{"formula": "LaSn", "sg": "Cmcm, No. 63", "case": "119Sn nuclear gamma resonance (NGR) spectrum", "xc": "r²SCAN", "Sn Mössbauer isomer shift with respect to CaSnO₃ or SnO₂ [mm/s]": 1.97, "quadrupole splitting (QS) at the Sn site [mm/s]": 1.27, "Vzz(Sn) [×10²¹ V/m²]": -15.3, "asymmetry parameter of the electric field gradient at Sn": 0.18}